First-principles data

Compound & Symmetry & System & Theory & Remark & Isotropic ⁶⁹Ga hyperfine coupling a [MHz] & Axial ⁶⁹Ga hyperfine coupling b (A∥ = a + 2b) [MHz] \\
\hline
wurtzite GaN & P63mc & Ca on Ga's site next to Sn on Ga's site, charge +1, spin 1/2, about C1 symmetry, nucleus: Ga with 4 N at 1.92 to 1.95 Å, 1.95 Å from the atom with the most spin & hybrid DFT (HSE06) & the isotropic part lacks core polarization & -97.9 & 1.28 \\